First-principles data

tetragonal GaV5Sb2 (space group I4/mcm); DFT (r2SCAN); mass density: 7.23 g cm⁻³; energy relative to competing phases: 18 meV per atom; cohesive energy Ec: 4.18 eV/atom
hexagonal BeB2 (space group P63/mmc); DFT (r2SCAN); mass density: 2.62 g cm⁻³; cohesive energy Ec: 5.25 eV/atom; total density of states (TDOS) at EF: 0.031 per eV per atom; vs lab value: BeB2 (hexagonal, P6/mmm): density 2.42 g/cm³ (theoretical density)
rhombohedral VCrO3 (space group R32); r2SCAN+U; mass density: 5.04 g cm⁻³; energy relative to competing phases: 13 meV per atom
triclinic NbScNi2O6 (space group P-1); r2SCAN+U; mass density: 5.42 g cm⁻³; energy relative to competing phases: 29 meV per atom
orthorhombic MnTaSi2 (space group Immm); DFT (r2SCAN); mass density: 9.13 g cm⁻³; energy relative to competing phases: 20 meV per atom; cohesive energy Ec: 5.58 eV/atom; total density of states (TDOS) at EF: 0.36 per eV per atom
monoclinic ZrInMgN3 (space group C2/m); DFT (r2SCAN); mass density: 6.36 g cm⁻³; energy relative to competing phases: 103 meV per atom; cohesive energy Ec: 5.03 eV/atom
TiSbO2 (space group Pmc21); r2SCAN+U+rVV10; mass density: 5.48 g cm⁻³; energy relative to competing phases: 54 meV per atom; total density of states (TDOS) at EF: 0.23 per eV per atom
tetragonal Sn3Ba3N4 (space group P4/nmm); DFT (r2SCAN); mass density: 6.13 g cm⁻³; energy relative to competing phases: 315 meV per atom; cohesive energy Ec: 3.81 eV/atom; total density of states (TDOS) at EF: 0.22 per eV per atom
monoclinic RhCa2Si (space group Cc); DFT (r2SCAN); mass density: 3.70 g cm⁻³; energy relative to competing phases: 23 meV per atom; cohesive energy Ec: 4.25 eV/atom; total density of states (TDOS) at EF: 0.48 per eV per atom
orthorhombic Nb2SnKN5 (space group Pna21), no spin; DFT (r2SCAN); mass density: 4.21 g cm⁻³; cohesive energy Ec: 5.18 eV/atom
tetragonal W4Si3 (space group P4/nmm); DFT (r2SCAN); mass density: 13.59 g cm⁻³; energy relative to competing phases: 27 meV per atom; cohesive energy Ec: 6.73 eV/atom; total density of states (TDOS) at EF: 0.32 per eV per atom
Mg2Mo3O8 (space group P63mc); r2SCAN+U; mass density: 5.41 g cm⁻³; energy relative to competing phases: 68 meV per atom
monoclinic NiKO2 (space group C2/m); r2SCAN+U; mass density: 4.57 g cm⁻³
Ca2Au2O3 (space group Pmm2); DFT (r2SCAN); mass density: 8.30 g cm⁻³; energy relative to competing phases: 74 meV per atom; cohesive energy Ec: 4.66 eV/atom; total density of states (TDOS) at EF: 0.12 per eV per atom
LuGaO (space group Pc); DFT (r2SCAN); mass density: 9.06 g cm⁻³; energy relative to competing phases: 73 meV per atom; cohesive energy Ec: 5.63 eV/atom; total density of states (TDOS) at EF: 0.13 per eV per atom
YIn3N4 (space group Pmn21); DFT (r2SCAN); mass density: 6.27 g cm⁻³; energy relative to competing phases: 67 meV per atom; cohesive energy Ec: 4.31 eV/atom
rhombohedral Be17Fe2 (space group R-3m); DFT (r2SCAN); mass density: 2.84 g cm⁻³; energy relative to competing phases: 15 meV per atom; cohesive energy Ec: 3.95 eV/atom; total density of states (TDOS) at EF: 0.23 per eV per atom
Ga2B3 (space group C2/m); DFT (r2SCAN); mass density: 4.86 g cm⁻³; energy relative to competing phases: 74 meV per atom; cohesive energy Ec: 4.78 eV/atom; total density of states (TDOS) at EF: 0.14 per eV per atom
tetragonal MnTa7Ti4 (space group P4/mmm); DFT (r2SCAN); mass density: 12.03 g cm⁻³; energy relative to competing phases: 83 meV per atom; cohesive energy Ec: 6.42 eV/atom; total density of states (TDOS) at EF: 1.35 per eV per atom
monoclinic Co2BaGeO6 (space group C2/m); r2SCAN+U; mass density: 5.41 g cm⁻³; energy relative to competing phases: -7 meV per atom
LaBiRuO5 (space group P-1); r2SCAN+rVV10; mass density: 7.89 g cm⁻³; energy relative to competing phases: 28 meV per atom; cohesive energy Ec: 5.53 eV/atom
monoclinic UZnCaO5 (space group Pm); DFT (r2SCAN); mass density: 7.04 g cm⁻³; energy relative to competing phases: 58 meV per atom; cohesive energy Ec: 5.86 eV/atom
triclinic ScFeGeSe5 (space group P-1); r2SCAN+rVV10; mass density: 4.51 g cm⁻³; energy relative to competing phases: 56 meV per atom; cohesive energy Ec: 4.13 eV/atom
monoclinic Li3Te2 (space group C2); DFT (r2SCAN); mass density: 3.75 g cm⁻³; energy relative to competing phases: 9 meV per atom; cohesive energy Ec: 2.92 eV/atom